Computed values

compound; symmetry; functional; theoretical band gap [eV]
PdPtSi2; Pmn2_1; r²SCAN; 0.00